Simulation summary

At the r2SCAN+rVV10 level, tetragonal Hf0.5Zr0.5O2 in P42/nmc with P at 12.5% of the cation sites and cation vacancies at 3.12% of the cation sites for charge neutrality (zero external stress, random alloy modelled by one Zr14Hf13P4O64 SQS) (remark: the tetragonal cell is distorted, and is tetragonal only on average) shows a mean Born effective charge on P atoms of 4.10 e, a mean Born effective charge on Hf atoms of 5.22 e, a mean Born effective charge on Zr atoms of 5.28 e and a mean Born effective charge on O atoms of -2.47 e.

At the r2SCAN+rVV10 level, wurtzite Al0.75Sc0.25N with P on 4.17% of the anion sites (stress-free, one quasi-random Al36Sc12P2N46 cell) shows a mean basal-plane Born effective charge of P (⊥ c) of -1.96 e and a mean Z*∥(P), parallel to c of -2.57 e.